Within DFT (PBE), MnN (Fm-3m) (remark: not the ground state) is found to have a total magnetic moment per atom of 1.4 μB per atom. B<sub>4</sub>N<sub>3</sub>P (R-3m) (+4.5% shear strain between [1-100] and [11-20]) was studied in r2SCAN+D3(BJ), where its strain-induced change in total energy equals 13.37 meV/atom and its shear stress equals 8.583 GPa.